Computed values

## La2Pd4P3 (I-4m2), (100) surface, 6.2 Å film
r2SCAN+SOC results
DOS near E<sub>F</sub> (about ±0.2 eV): 0.431 states/eV per atom